Calculated properties

At the mTASK level, BaCdOSe (P6_3mc) shows a hole eff. mass (directional harmonic avg.) of 0.562 m_0.